Computed values

aluminum nitride, Ti_Al–Y_Al center, charge 0, spin 1/2, about Cs symmetry, nucleus: N with 3 Al at 1.90 to 1.92 Å, 1 Ti at 2.05 Å and 1 Y at 2.90 Å, 2.05 Å from the atom with the most spin / PBEsol on HSE06 geometries / isotropic hyperfine parameter A_iso of ¹⁴N: -2.86 MHz / ¹⁴N dipolar HFCC A_dip (A∥ = A_iso + 2A_dip): 1.54 MHz / ¹⁴N nuclear quadrupole coupling constant: -0.55 MHz / Voronoi spin population of the atom: 0.040 electrons
hexagonal boron nitride, Si_B center, at the measured lattice, charge 0, spin 1/2, about C3v symmetry, nucleus: N with 2 B at 1.43 Å and 1 Si at 1.69 Å, 1.69 Å from the atom with the most spin, mean of 3 alike / DD-PBE0 on HSE06 geometries / isotropic hyperfine parameter A_iso of ¹⁴N: 19.5 MHz / ¹⁴N dipolar HFCC A_dip (A∥ = A_iso + 2A_dip): 3.50 MHz / ¹⁴N nuclear quadrupole coupling constant: -1.30 MHz / Voronoi spin population of the atom: 0.066 electrons
gallium(III) nitride, Sr_Ga center, charge +1, spin 1, about Cs symmetry, nucleus: N with 4 Ga at 1.92 to 1.96 Å, 2.84 Å from the atom with the most spin, mean of 2 alike / HSE06 / isotropic hyperfine parameter A_iso of ¹⁴N: 2.41 MHz / ¹⁴N dipolar HFCC A_dip (A∥ = A_iso + 2A_dip): 1.73 MHz / ¹⁴N nuclear quadrupole coupling constant: 0.23 MHz / η_Q: 0.49 / Voronoi spin population of the atom: 0.061 electrons / site-projected net spin of s character (PAW sphere): 0.003 electrons